DFT results

Compound; Method; Work of separation [J/m²]; Shortest distance across [Å]; Contact potential [eV]
TiO(20-1) (C2/m) on Sb2Te(0001) (P-3m1), coincidence cell 2; r2SCAN+rVV10; 1.65; 2.76; -1.64